Calculated properties

Calculations on TiSi3O8 in R-3m (R-3m order with 38% unlike pairs) with PBEsol+U (remark: doubtful: it includes the strain energy of another functional's geometry) yield a relative energy vs. the R3m ordering with 50% heteroatomic pairs of 1.521 meV/atom.